Calculated properties

- one N atom replacing one O atom in a-InGaZnO4 at a reduced density of 5.53 g/cm³, Fermi level at the conduction-band minimum, relative to ½N2 and ½O2: HSE06 (relaxed in HSE06) (remark: a learned potential made the glass; not checked against measurements, and a related check on crystals missed) σ(E_f) over sites, q = +1 0.48 eV, σ(E_f) over sites, q = 0 0.19 eV, σ(E_f) over sites, q = -1 0.18 eV